Calculated properties

Crystal  Symmetry  System  Theory  Remark  Result
Ti5Se4  I4/m, no. 87  nitrogen dopant on a selenium site, 1 out of 12  GGA-PBEsol  -  mean density of states in a window of roughly ±0.4 eV centred on E_F 0.736 states/eV per atom
CoPt2Pd(11-20) surface  R-3m, no. 166  6.8 Å thick film  GGA-PBEsol  -  workfunction 4.9 eV
ordered PbSn2S1.5Se1.5(10-10) surface  P-3m1, no. 164  3.6 Å thick film  HSE  -  electron affinity (EA) 3.8 eV
YPdGe2  P21/m  -  r2SCAN+D3(BJ)-ATM  -  formation enthalpy -0.8 eV per atom
NbCr2Pd9  P4/mmm, no. 123  neutral antisite palladium on the niobium sublattice, 48-atom simulation cell  GGA-PBEsol  -  mean density of states in a window of roughly ±0.4 eV centred on E_F 1.001 states/eV per atom; spin polarisation of the electronic states near the Fermi level 45.41 %; net magnetic moment of the simulation cell (spin only) 22.17 Bohr magnetons; highest spin magnetic moment among all atomic sites 2.978 Bohr magnetons
Mg2YGa4(001) surface  C2/c, no. 15  14.4 Å thick film  BEEF-vdW  -  workfunction 4.0 eV
CoAuSn6(10-10) surface  R-3, no. 148  9.1 Å thick film  GGA-PBEsol  doubtful  mean density of states in a window of roughly ±0.2 eV centred on E_F 0.490 states/eV per atom
Mo2W2ReS9Te  Cm, no. 8  -  r2SCAN+D3(BJ)  -  magnetic moment 0.1 μB/atom
Sc5Bi4Te  I4/m, no. 87  neutral oxygen interstitial, 30-atom simulation cell  GGA-PBEsol  -  mean density of states in a window of roughly ±0.4 eV centred on E_F 0.275 states/eV per atom
ScSe2  P-1, no. 2  atomically thin sheet, 2-layer  rVV10  -  effective mass of electrons 1.01 m0
ordered AlP0.25As0.75(11-20) surface  P3m1, no. 156  7.9 Å thick film  HISS  -  IP 6.4 eV
ScPtCuSn  F-43m, no. 216  -  GGA-PBEsol  -  589 nm reflectivity 57.47 %; k at 589 nm 3.321; refractive index at a wavelength of 193 nm 1.558; k at 193 nm 2.480
2H-BaNiO3  P6_3/mmc, no. 194  -  LDA+U  -  VRH shear modulus G 34.01 GPa; polycrystalline Young's modulus (Hill) 92.49 GPa; C11 197.5 GPa; C12 73.49 GPa; C13 43.10 GPa; C33 280.1 GPa
TaMo2  P-3m1, no. 164  -  vdW-DF3-opt1  -  mean density of states in a window of roughly ±0.4 eV centred on E_F 0.570 states/eV per atom
CaZrV2O8  I-4m2  (100) surface, 10.5 Å film  HSE  -  calculated minimum direct band gap 4.168 eV
ZrCuSn  P31m, no. 157  -  HISS  -  mean density of states in a window of roughly ±0.4 eV centred on E_F 0.320 states/eV per atom
TiAg2(10-11) surface  P6/mmm, no. 191  8.9 Å thick film  r²SCAN  -  mean density of states in a window of roughly ±0.2 eV centred on E_F 1.044 states/eV per atom
BaScP2O8  P-3m1, no. 164  neutral vacant oxygen site (3-fold site), 36-atom supercell, referenced to the pure elements  GGA-PBEsol  -  energy of formation 0.8 eV
HfNi2ZnAl4  I4/mmm, no. 139  -  r²SCAN  -  cell parameter a 3.972 angstrom; cell parameter along the c axis 14.40 angstrom
scheelite GdVO4(001) surface  -  11.3 Å thick film  r²SCAN  -  highest spin magnetic moment among all atomic sites 6.935 Bohr magnetons
ordered AlAs0.75Sb0.25  I-42m, no. 121  phosphorus dopant on an arsenic site (site 1 of 2), 1 out of 15  r²SCAN  -  cell parameter a 5.794 angstrom; cell parameter along the c axis 11.57 angstrom; average distance from the dopant site to its 4 nearest neighbors 2.413 angstrom; per-atom volume change ΔV/V_0 -0.558 %
Ta2W3C5  Cm, no. 8  molybdenum dopant on a tungsten site (site 2 of 2), 1 out of 9  r²SCAN  -  substitutional energy 0.0 eV
LaCuNiGe2(100) surface  I-4m2, no. 119  6.3 Å thick film  SG4  doubtful: it includes the strain energy of another functional's geometry  surface energy γ 1.6 J/m2
NbNi(101) surface  P4/mmm, no. 123  13.2 Å thick film  BEEF-vdW  -  workfunction 4.8 eV
Hf2ZrTiSe8  P2  sheet, 1 layer  r2SCAN+D3(BJ)  -  IP 5.8 eV
Cr3N2  -  film, in (0001) orientation,, t ≈ 7 Å, outermost N atoms replaced with O  PBEsol+DMFT  -  highest long-lived on-site d-electron moment in the paramagnetic (PM) phase 0.841 Bohr magnetons; largest equal-time local magnetic moment of any d shell 2.212 Bohr magnetons; effective mass enhancement 1.829
Cs2TiF4Cl2  C2/m, no. 12  sulfur dopant on a chlorine site, 1 out of 8  HSE  -  calculated E_LUMO − E_HOMO 2.076 eV; net magnetic moment of the simulation cell (spin only) 1 Bohr magnetons; highest spin magnetic moment among all atomic sites 0.541 Bohr magnetons
Mg3CrPt12  P4/mmm  Zn substituting for Mg (site 1 of 2), 1 in 6  PBEsol+DMFT  -  highest long-lived on-site d-electron moment in the paramagnetic (PM) phase 3.708 Bohr magnetons; largest equal-time local magnetic moment of any d shell 3.908 Bohr magnetons
ordered In0.625Ga0.375As  Pm, no. 6  neutral vacant arsenic site (site 5 of 8), 32-atom simulation cell  r2SCAN50  doubtful  net magnetic moment of the simulation cell (spin only) 0.250 Bohr magnetons; highest spin magnetic moment among all atomic sites 0.051 Bohr magnetons
GeSiC  I-4m2  (100) surface, 6.6 Å film  r²SCAN  doubtful  workfunction 4.5 eV
MoMn2B4  Immm, no. 71  neutral vacant boron site (3-fold site), 35-atom simulation cell  HSE  -  mean density of states in a window of roughly ±0.4 eV centred on E_F 0.232 states/eV per atom; spin polarisation of the electronic states near the Fermi level 9.30 %; net magnetic moment of the simulation cell (spin only) 26.99 Bohr magnetons; highest spin magnetic moment among all atomic sites 3.058 Bohr magnetons
Sr2AuP  R3m, no. 160  -  PET-OMat-S (machine-learned potential)  -  average volume per atom 32 Å³ per atom